First-principles data

* amorphous Si3N4 surface terminated with 4.3 NH2 and 4.3 NH groups per nm², band of the antisymmetric N-H stretch of weakly hydrogen-bonded NH2 bonded to Hf and Si (one mode per cell) at the reacting site after the step N-H* + HfCl4 → N-HfCl3* + HCl, in-plane cell area of 1.2 nm²: GGA-PBEsol (remark: such values missed their lab check in r2SCAN+rVV10; one small patch, and a learned potential made the glass; the product may have lower forms) harmonic wavenumber 3443 cm-1
* α-cristobalite SiO2(101) slab bearing 4.9 single silanols (≡Si-OH) per square nanometer of surface, loss peak (mostly the antisymmetric deformation of CH3 bonded to Si) in the infrared difference spectrum (after less before, reacting groups only, field normal to the surface, 20 cm-1 line width) of the step O-SiMe3* + AlMe3 → O-AlMe2* + SiMe4 (earlier: SiMe3(NMe2) binds at O-H and loses NMe2 as HNMe2), in-plane cell area of 1.6 nm²: r2SCAN+rVV10 (remark: such values missed their lab check in r2SCAN+rVV10; the product may have lower forms) harmonic wavenumber 1464 cm-1
* clean Cu(110) surface, band of the Mo-O stretch of O bonded to Cu and Mo (one mode per cell) at the reacting site after the step MoO2Cl2 → MoO2Cl* + Cl*, in-plane cell area of 1.1 nm²: rev-vdW-DF2 (remark: such values missed their lab check in r2SCAN+rVV10; the product may have lower forms) harmonic wavenumber 841 cm-1
* (110)-oriented silicon with hydrogen surface termination outside the reaction site, loss peak (mostly the Si-H stretch of SiH bonded to three Si) in the infrared difference spectrum (after less before, reacting groups only, field normal to the surface, 20 cm-1 line width) of the step SnCl4(g) → SnCl3* + Cl* (at two bonded surface atoms (bare Si and bare Si)), in-plane cell area of 1.3 nm²: r2SCAN+rVV10 (remark: the product may have lower forms) harmonic wavenumber 2143 cm-1